Calculated properties

When an ordinary near-interfacial Si-Si bond in atomistic model 3 of SiO2 on a Si(001) substrate (1.6 Å into the Si from interface 1, total charge 0, reaction: Si-Si + H2S → Si-SH + H-Si) is calculated with HSE06 + transition-state theory with a kT/h prefactor (remark: one path at one site in one model; an end point may not be fully relaxed; more than one step, with one saddle converged; not checked against measurements), the log₁₀ of the forward reaction rate (s⁻¹) including zero-point energy at 125 °C is -13.6 and the log₁₀ of the forward reaction rate (s⁻¹) including zero-point energy at 400 °C is -2.5. When a N3≡Ga• dangling bond near the SiO2/Al0.25Ga0.75N polar-face interfaces (0.6 Å into the Al0.25Ga0.75N from interface 1, the metal face, (0001), of Al0.25Ga0.75N against SiO2, total charge 0, reaction: among the atoms of Ga-H + HF, a step that breaks Ga-H and O-H and forms Al-F, Ga-O, Ga-O and H-H) is calculated with r2SCAN+rVV10 + transition-state theory with a kT/h prefactor (remark: one path at one site in one model; a more direct path may be much lower; may include a change elsewhere in the stack; more than one step, with one saddle converged; not checked against measurements), the log₁₀ of the forward reaction rate (s⁻¹) including zero-point energy at 125 °C is 4.0, the log₁₀ of the forward reaction rate (s⁻¹) including zero-point energy at 400 °C is 7.9, the base-10 logarithm of the reverse rate constant (s⁻¹) including zero-point energy at 125 °C is 9.0 and the base-10 logarithm of the reverse rate constant (s⁻¹) including zero-point energy at 400 °C is 10.8.